Compound, Symmetry, System, Theory, Remark, Length of lattice vector b [Å]
C4H8N3O4As, P1, at 1 GPa, r²SCAN+D3(BJ), doubtful, 6.189